DFT results

compound, symmetry, theory, remark, formation energy [eV per atom], measured
CdInBiSe, "R3m, #160", GGA-PBEsol, -, -0.2, -
LaEu3Fe4C4, I4mm, r²SCAN, -, -0.1, -
Be2SnGeBi2As2, "C2, #5", r²SCAN, -, 0.0, -
BaAu2O4, I41/a, SevenNet-l3i5 (machine-learned potential), -, -1.0, -
Al2SSe2, Cm, DFT-LDA, -, -1.0, -
Ru3Ir, "P-6m2, #187", MS2, -, 0.0, -
Pb2CdSTe2, "P-3m1, #164", PET-OMat-S (machine-learned potential), -, -0.4, -
VTa3Nb2C6, P3m1, r²SCAN, -, -0.7, -
TaMoW6, "Cmmm, #65", PET-OMat-S (machine-learned potential), -, -0.1, -
KCdCl2Br, "P4/mmm, #123", r²SCAN, -, -1.6, -
CdSnGe2O6, R3, RPA@r2SCAN, -, -1.6, -
Sn2Ta2O7, "C2/m, #12", r²SCAN, -, -2.4, -
TaSb2N3, "P4/mmm, #123", GGA-PBEsol, doubtful, 0.6, -
Hf2ZnC, "P63/mmc, #194", HSE, -, -0.6, -
H5NF2, "Imm2, #44", PBEsol+D3(BJ), -, -1.3, "H5NF2 (solid, Pmna): formation enthalpy = -191.9 kcal/mol (single crystal, 298 K)"
Ba2RuRhSn2, P-4m2, PET-MAD-S 1.6 (machine-learned potential), -, -0.5, -